First-principles data

Within GGA-PBE, the (100) ZrLi surface (No. 129) (6.0 Å film) is found to have an average DOS within approximately ±0.2 eV of the Fermi level of 1.134 states/eV per atom.
Within revPBE+D3(BJ), a free-standing 2D crystal of alpha-MgCl₂ (1 layer) is found to have an ionization energy of 8.17 eV.